Calculated properties

crystal, space group, system, expt., theory, remark, calculated bandgap [eV]
CuNb2O6, P-1, "(100) surface, 14.6 Å film", "CuNb2O6 (phase not stated): band gap = 1.9 eV (powder, p-type, solution combustion synthesis, calcined at 600 C)", hybrid DFT (HSE06), not the ground state, 3.2
Mn5Ga6, Immm, -, -, hybrid DFT (HSE06), -, 0.0
Pt₈In, "I4/mmm, No. 139", -, -, hybrid DFT (HSE06), -, 0.0
CeRu4Sn6, I-42m, -, -, HISS, -, 0.3